| Crystal | Space group | Theory | Remark | Result |
|---|---|---|---|---|
| Sc2VAsO8 | I-4m2, #119 | TPSS | - | energy at which optical absorption first reaches 10 per micrometre 3.658 eV; reflectance (589 nm) 15.98 %; index of refraction at 589 nm 2.332; optical constant k at λ = 589 nm 0.000; index of refraction at 193 nm 2.392; optical constant k at λ = 193 nm 1.554 |
| SnGe2Si5 | I-42m, #121 | DFT-HSE06 | - | energy at which optical absorption first reaches 10 per micrometre 2.700 eV; reflectance (589 nm) 35.22 %; index of refraction at 589 nm 3.919; optical constant k at λ = 589 nm 0.030; index of refraction at 193 nm 1.211; optical constant k at λ = 193 nm 2.863 |
| Ba3SiS3O2 | Cmm2, #35 | DFT-PBEsol | - | energy at which optical absorption first reaches 10 per micrometre 3.253 eV; reflectance (589 nm) 16.60 %; index of refraction at 589 nm 2.375; optical constant k at λ = 589 nm 0.000; index of refraction at 193 nm 2.159; optical constant k at λ = 193 nm 1.872 |
| Lu4Te3O4 | C2/m, #12 | B1WC | doubtful: the k-mesh, or the interpolation on it, may be too coarse | energy at which optical absorption first reaches 10 per micrometre 1.384 eV; reflectance (589 nm) 39.96 %; index of refraction at 589 nm 1.288; optical constant k at λ = 589 nm 1.829 |
| FeSi-type osmium monosilicide | P213, #198 | HSEsol | - | energy at which optical absorption first reaches 10 per micrometre 1.575 eV; reflectance (589 nm) 42.36 %; index of refraction at 589 nm 4.510; optical constant k at λ = 589 nm 0.969; index of refraction at 193 nm 3.400; optical constant k at λ = 193 nm 1.620 |
| Cu2ZnSiSe4 | Fmm2 | DFT-r2SCAN | - | energy at which optical absorption first reaches 10 per micrometre 2.061 eV; reflectance (589 nm) 28.46 %; index of refraction at 589 nm 3.201; optical constant k at λ = 589 nm 0.501; index of refraction at 193 nm 2.367; optical constant k at λ = 193 nm 1.780 |
| tantalum niobium oxide TaNbO5 | P4/nmm, #129 | DFT-PBEsol | - | energy at which optical absorption first reaches 10 per micrometre 3.722 eV; reflectance (589 nm) 17.68 %; index of refraction at 589 nm 2.451; optical constant k at λ = 589 nm 0.000; index of refraction at 193 nm 1.794; optical constant k at λ = 193 nm 1.518 |
| Cu2ZnGeTe4 | I-4, #82 | DFT-r2SCAN | - | energy at which optical absorption first reaches 10 per micrometre 0.904 eV; reflectance (589 nm) 29.12 %; index of refraction at 589 nm 3.115; optical constant k at λ = 589 nm 0.804; index of refraction at 193 nm 1.670; optical constant k at λ = 193 nm 2.239 |